With revPBE0+SOC, we obtain for rhombohedral Cd4Zn3Se7 (R3m) a computed VBM–CBM gap of 2.22 eV.

Calculations on cubic MgTa3C (Pm-3m) with DFT-HSE06 yield a computed VBM–CBM gap of 0.00 eV.

Experiment gives PtAl2 (Fm-3m) a band gap of 0 eV (a metal, no gap). Calculations on fluorite-type PtAl2 with MS1 yield a computed VBM–CBM gap of 0.00 eV.

Calculations on cubic Ti3In (Pm-3n) with DFT-HSE06 yield a computed VBM–CBM gap of 0.00 eV.

Calculations on monoclinic Hg3NBr3 (Pm) (using the Hg3NI3 cell parameters) with r2SCAN+rVV10 yield a computed VBM–CBM gap of 0.63 eV.

Calculations on Cd4HgSe5 (R3m) (at 2 GPa) with DFT-PBEsol (remark: doubtful: the gap is so narrow that the bands may be crossed or inverted) yield a computed VBM–CBM gap of 0.08 eV.

With mTASK, we obtain for monoclinic BaHBrCl (Pm) a computed VBM–CBM gap of 8.03 eV.

With DFT-r2SCAN, we obtain for monoclinic Mg2As2O7 (C2/m) (under 15 GPa pressure) a computed VBM–CBM gap of 4.89 eV.

With DFT-HSE06, we obtain for rhombohedral SnGeSTe (R3m) (biaxial ε_∥ = +0.8%, (0001) plane) (remark: doubtful: the k-points may have missed a band edge, or a crossing of bands) a computed VBM–CBM gap of 0.38 eV.

Calculations on rhombohedral Y2IrNi3 (R-3m) (using the Sc2IrNi3 cell parameters) with DFT-HSE06 yield a computed VBM–CBM gap of 0.00 eV.

Calculations on rhombohedral K2BeGeCl6 (R3) with MS-B86bl yield a computed VBM–CBM gap of 4.79 eV.

With ωB97X, we obtain for tetragonal K2TlTaSe4 (I-42m) (-3.6% biaxial strain parallel to (001), zero out-of-plane strain) a computed VBM–CBM gap of 7.31 eV.

Calculations on orthorhombic MgZnYSi2 (Pmmm) with DFT-HSE06 yield a computed VBM–CBM gap of 0.00 eV.

Calculations on rhombohedral Mg3ZnS2Se2 (R3m) with DFT-HSE06 yield a computed VBM–CBM gap of 3.17 eV.

Calculations on LuScAsTe (R3m) with DFT-PBEsol yield a computed VBM–CBM gap of 0.00 eV.

With DD-RSH-CAM, we obtain for triclinic Zn6S2TeSe3 (P1) (uniaxial [001] strain of +0.75%) a computed VBM–CBM gap of 2.93 eV.